Calculated properties

| Crystal | Symmetry | System | Theory | ⁶⁹Ga quadrupolar coupling constant CQ [MHz] | Voronoi spin population of the atom [electrons] |
|---|---|---|---|---|---|
| monoclinic gallium(III) oxide | - | point defect Pd_Ga, charge -1, spin 1, on the Ga site with 6 O at a mean 2.00 Å, about Cs symmetry, nucleus: Ga with 4 O at 1.79 to 1.87 Å, 3.4 Å from the atom with the most spin, mean of 2 alike | DD-PBE0 on HSE06 geometries | 22.1 | 0.004 |
| wurtzite GaN | P63mc | Ca on Ga's site next to Fe on Ga's site, charge 0, spin 2, about Cs symmetry, nucleus: Ga with 4 N at 1.94 to 1.98 Å, 3.17 Å from the atom with the most spin | PBEsol on HSE06 geometries | 9.89 | 0.013 |